Computed values

With r2SCAN shifted to the HSE06 gap, we obtain for KAcPdO3 (C2/m) a long-wavelength refractive index of 2.14, an optical permittivity ε_opt of 4.57, a n at 589 nm of 2.25, a long-wavelength Δn of 0.296, a birefringence value (Δn) at λ = 589 nm of 0.410 and a direct-transition absorption onset at α = 1 × 10⁴ cm⁻¹ of 3.12 eV.
Calculations on KTlNiCl₆ (P-31c) with r2SCAN+U+rVV10 shifted to the HSE06 gap yield a long-wavelength refractive index of 1.82, an optical permittivity ε_opt of 3.33, a n at 589 nm of 1.88, a long-wavelength Δn of 0.054, a birefringence value (Δn) at λ = 589 nm of 0.067 and an Abbe no. of 20.
Calculations on C16H13IN2O (P-1) with r2SCAN+rVV10 shifted to the HSE06 gap yield a long-wavelength refractive index of 1.83, an optical permittivity ε_opt of 3.35, a n at 589 nm of 1.88, a long-wavelength Δn of 0.252, a birefringence value (Δn) at λ = 589 nm of 0.286 and an Abbe no. of 22.
Calculations on ZrF4 (P21/c) with r2SCAN shifted to the HSE06 gap yield a long-wavelength refractive index of 1.61, an optical permittivity ε_opt of 2.58, a n at 589 nm of 1.62, a long-wavelength Δn of 0.019, a birefringence value (Δn) at λ = 589 nm of 0.020 and an Abbe no. of 74. In the lab, ZrF4 (phase not stated) shows a refractive index of 1.59 (monoclinic).
Calculations on PbPuTiO₆ (P-31c) with r2SCAN shifted to the HSE06 gap yield a long-wavelength refractive index of 2.31, an optical permittivity ε_opt of 5.34, a n at 589 nm of 2.47, a long-wavelength Δn of 0.249, a birefringence value (Δn) at λ = 589 nm of 0.341 and a direct-transition absorption onset at α = 1 × 10⁴ cm⁻¹ of 2.45 eV.
With r2SCAN shifted to the HSE06 gap, we obtain for Ca5MnN5 (Pbcm) a long-wavelength refractive index of 2.42, an optical permittivity ε_opt of 5.87, a n at 589 nm of 2.69, a long-wavelength Δn of 0.078, a birefringence value (Δn) at λ = 589 nm of 0.173 and a direct-transition absorption onset at α = 1 × 10⁴ cm⁻¹ of 2.36 eV.
Calculations on AgBi3Te5 (C2/m) with r2SCAN+rVV10 shifted to the HSE06 gap yield a long-wavelength refractive index of 5.08, an optical permittivity ε_opt of 25.8, a n at 589 nm of 5.53, a long-wavelength Δn of 0.370, a birefringence value (Δn) at λ = 589 nm of 0.595 and a direct-transition absorption onset at α = 1 × 10⁴ cm⁻¹ of 0.89 eV.
Calculations on YWO₄Br (P-1) with r2SCAN shifted to the HSE06 gap yield a long-wavelength refractive index of 1.95, an optical permittivity ε_opt of 3.79, a n at 589 nm of 1.99, a long-wavelength Δn of 0.102, a birefringence value (Δn) at λ = 589 nm of 0.112 and an Abbe no. of 31.